Calculated properties

| Compound | Case | Functional | Remark | net growth per cycle of ruthenium at a deposition temperature of 100 °C [atoms/nm²] | net growth per cycle of ruthenium at a deposition temperature of 200 °C [atoms/nm²] | net growth per cycle of ruthenium at a deposition temperature of 300 °C [atoms/nm²] | net growth per cycle of ruthenium at a deposition temperature of 400 °C [atoms/nm²] |
|---|---|---|---|---|---|---|---|
| thermal ALD of Ru on Ru(0001) using Ru(acac)2(CO)2 and CH3OH | doses: 10 Pa for 2 s then 100 Pa for 10 s, with 5 s purges, acac: acetylacetonate | a mean-field microkinetic model on optB88-vdW//rev-vdW-DF2 (worse than guessing on published processes) | this model missed its lab check; the model has no sink for the precursor's carbon, so any that stays limits growth; no growth of Ru, with solid C favoured; that may be false, as this functional puts deposition too far uphill | 0.00 | 0.00 | 0.00 | 0.00 |